Computed values

r2SCAN+rVV10 gives La4CoTe2(100) surface (#139) (d_slab = 9.7 Å) (remark: doubtful: it includes the strain energy of another functional's geometry) a surface energy of 0.73 J/m2.
DFT-r2SCAN predicts that a V_C[0] center in Zr4CuC2N (#166) (supercell of 32 atoms) has a mean outward shift of the defect site's first shell of neighbours of 0.066 Å.
MACE-MPA-0 (machine-learned potential) gives LaCO(010) surface (#12) (d_slab = 5.9 Å) a surface energy of 0.90 J/m2.
DFT-PBEsol gives dilithium tungstate-IV(001) surface (d_slab = 12.5 Å) a surface energy of 0.49 J/m2.
DFT-PBEsol gives an Ag_Mg center (next to 3 Mg, 1 Pd and 3 Rh) in Mg6Rh2Pd (#164) (1 out of 24) a substitution energy of 0.39 eV.
r2SCAN+D3(BJ) predicts that In3SbTe6 (#6) has a formation energy of -0.32 eV/atom.
PET-OMat-S (machine-learned potential) gives Ag substituting for Ir in L12 TaIr3 (Pm-3m) (1 in 24) a substitution energy of 2.06 eV.
DFT-PBEsol predicts that Cu4MnSe4(001) surface (#121) (d_slab = 16.7 Å) has a surface energy of 0.69 J/m2.
PET-OMat-S (machine-learned potential) predicts that I substituting for Se (4-fold site) in CuSe (Cmcm) (1 in 18) has a substitution energy of 0.33 eV.
DD-PBE0 predicts that a Br_Cl center in BaH2O7Cl2 (#15) (1 out of 4) has a computed widest gap near the Fermi level of 8.831 eV and a computed gap between filled and empty levels of 8.831 eV.
DFT-r2SCAN predicts that a V_H[0] center in Cs2PdH2 (#58) (supercell of 30 atoms) has a net spin moment of the cell of 1 μB.
DFT-r2SCAN gives a Re_Nb center in double perovskite strontium aluminum niobate (1 out of 4) (remark: doubtful: two programs disagree under PBEsol) a substitution energy of 5.68 eV.
PET-OMat-S (machine-learned potential) gives a Br_I center in a sheet of ZrS2I2 (1 out of 12) a substitution energy of -0.57 eV.
DFT-HSE06 predicts that the (010) surface of In2TiF6 (C2/m) (7.5 Å film) has a computed smallest direct gap of 2.834 eV.
DFT-HSE06 gives Co5Al(10-10) surface (#189) (d_slab = 14.9 Å) a computed band gap of 0.00 eV.
r2SCAN+SOC predicts that TbPo (#225) has a computed band gap of 0.00 eV.